Computed values

* C6H6 adsorbed on Ir(100): rev-vdW-DF2 d_min(C–Ir), adsorbate C to surface Ir 2.13 Å, maximum C–C bond distance in the adsorbate 1.47 Å